DFT results

According to PBE, a phosphorus atom occupying an oxygen lattice site (site 4 of 8) in orthorhombic hafnium zirconium titanium oxide (HfZrTi2O8) [Pmm2, #25] (1 in 16) (remark: doubtful) has a substitution energy of 7.61 eV.

At the AM05 level, a hexagonal AsPTa2(11-20) slab [P-6m2, #187] (10.0 Å film) shows a theoretical band-gap energy of 0.00 eV.

According to PBE, monoclinic C2Li3NaO6 [C2/m, #12] has a density ρ of 1.970 g cm⁻³, a mean nearest-neighbor separation of 1.557 Å, an a of 9.665 Å, a unit-cell edge length b of 4.893 Å, a cell parameter along the c axis of 5.841 Å and a conventional-cell β of 91.49 degrees.

At the GW (G0W0 from PBEsol) level, cubic Li8S3Se [Pm-3m, #221] shows a theoretical band-gap energy of 4.59 eV.

At the PBE+D3(BJ) level, a neutral Se-on-W antisite (site 1 of 2) in TaW2MoSe8 [Pmm2] (24-atom cell) shows a density of electronic states g(E) within roughly 0.4 eV on either side of the Fermi level of 0.260 states/eV per atom.

According to r²SCAN, monoclinic S4Se2Sn3Te2Ti [C2/m, #12] has a theoretical band-gap energy of 0.00 eV.

According to r²SCAN+D3(BJ), an ultrathin sheet of monoclinic BiSbTe3 [C2/m, #12] (1 layer) (remark: doubtful: it includes the strain energy of another functional's geometry) has a heat of formation of -0.14 eV per atom.

According to HSE06@PBE, a (110) film of CdS (about 15 Å thick, with Te for the outermost S) has a theoretical band-gap energy of 1.33 eV.